{"formula": "HfSnMoS₆", "case": "In_Sn in a sheet, 1/4 substitution", "xc": "r²SCAN", "remark": "doubtful: the moment doesn't fit the electron count, so bands are partly filled on this k-mesh", "total magnetization of the cell [Bohr magnetons]": 2.5, "max. atomic spin moment m_s [Bohr magnetons]": 1.357}
{"formula": "NaLiTa₂O₆", "sg": "#146", "case": "v_Li×, 40 atoms/cell", "xc": "GGA-PBE", "total magnetization of the cell [Bohr magnetons]": 0.990, "max. atomic spin moment m_s [Bohr magnetons]": 0.068}
{"formula": "WMoSe₂Te₂", "sg": "#156", "case": "P_Se (next to 3 W), doped with 12.5% phosphorus", "xc": "LDA", "remark": "doubtful", "total magnetization of the cell [Bohr magnetons]": 0.379, "max. atomic spin moment m_s [Bohr magnetons]": 0.107}
{"formula": "TiRuTe", "sg": "#216", "case": "Sb_Te, 1/8 substitution", "xc": "optB88-vdW", "remark": "doubtful", "total magnetization of the cell [Bohr magnetons]": 0.351, "max. atomic spin moment m_s [Bohr magnetons]": 0.070}
{"formula": "rutile GeO2", "sg": "P42/mnm", "case": "neutral Ge vacancy, 24-atom cell", "xc": "LDA", "remark": "doubtful: the moment doesn't fit the electron count, so bands are partly filled on this k-mesh", "total magnetization of the cell [Bohr magnetons]": 3.656, "max. atomic spin moment m_s [Bohr magnetons]": 0.358}
{"formula": "poitevinite (H₂CuSO₅)", "case": "N_O (site 2 of 5), doped with 10% nitrogen", "xc": "PBE+D3(BJ)", "remark": "doubtful", "total magnetization of the cell [Bohr magnetons]": 1, "max. atomic spin moment m_s [Bohr magnetons]": 0.631}
{"formula": "Mg₂ZnO₃", "sg": "#164", "case": "N_O (next to 1 Mg and 4 Zn), doped with 16.7% nitrogen", "xc": "revPBE", "remark": "doubtful: the moment doesn't fit the electron count, so bands are partly filled on this k-mesh", "total magnetization of the cell [Bohr magnetons]": 0.744, "max. atomic spin moment m_s [Bohr magnetons]": 0.412}
{"formula": "Ge₃Si₃N₈", "sg": "#146", "case": "O_N (next to 2 Ge and 1 Si), 1/16 substitution", "xc": "GGA-PBE", "total magnetization of the cell [Bohr magnetons]": 1, "max. atomic spin moment m_s [Bohr magnetons]": 0.743}
{"formula": "Sn₂GeSi₃N₈", "sg": "#6", "case": "Hᵢ×, 28 atoms/cell", "xc": "revPBE+D3(BJ)", "total magnetization of the cell [Bohr magnetons]": 1, "max. atomic spin moment m_s [Bohr magnetons]": 0.299}
{"formula": "Sc₂InGaN₄", "sg": "#25", "case": "C_N (site 1 of 4), 1/16 substitution", "xc": "GGA-PBE", "remark": "doubtful", "total magnetization of the cell [Bohr magnetons]": 0.461, "max. atomic spin moment m_s [Bohr magnetons]": 0.075}
{"formula": "GaZnInO₄", "sg": "#160", "case": "N_O (next to 1 Ga and 3 In), 1/16 substitution", "xc": "r²SCAN+D3(BJ)", "total magnetization of the cell [Bohr magnetons]": 1, "max. atomic spin moment m_s [Bohr magnetons]": 0.483}
{"formula": "InGa₃Al₂N₆", "sg": "#156", "case": "v_Ga× (site 3 of 3), 36 atoms/cell", "xc": "LDA", "remark": "doubtful: the moment doesn't fit the electron count, so bands are partly filled on this k-mesh", "total magnetization of the cell [Bohr magnetons]": 2.839, "max. atomic spin moment m_s [Bohr magnetons]": 0.254}